Simulation summary

When Mg2 cluster on Ru(0001) (most stable of the structures adsorbed flat) is calculated with r2SCAN+rVV10, the closest Mg···Mg contact within the cluster is 3.35 Å, the nearest-neighbour distance to surface Ru is 2.65 Å, the net Bader charge of the cluster is 2.39 e, the cluster-projected net spin moment, Hirshfeld scheme is 0.0 μB and the adhesion energy of the cluster to the support, without cluster relaxation energy (positive = attractive) is 5.16 eV. We ran PBEsol on Mg_6/RuO₂(110) (clean surface) (energetically best mounded or standing shape) (remark: the slab's magnetism may be an artefact) and found that its closest Mg···Mg contact within the cluster is 2.95 Å, its nearest-neighbour distance to surface O is 1.88 Å, its net Bader charge of the cluster is 6.44 e, its cluster-projected net spin moment, Hirshfeld scheme is 0.6 μB and its adhesion energy of the cluster to the support, without cluster relaxation energy (positive = attractive) is 13.48 eV.